Calculated properties

Formula & Symmetry & System & Method & Result \\
\hline
AuGeTe₄ & C2/m & under biaxial strain of +1.2% in the (010) plane & HSE06 & density of states within about 0.2 eV of the Fermi level 0.359 states/eV per atom; energy relative to the unstrained cell 1.316 meV/atom; mean in-plane stress, positive in tension 0.607 GPa \\
Pt₂B & Pnnm & - & rSCAN & density of states within about 0.2 eV of the Fermi level 0.215 states/eV per atom \\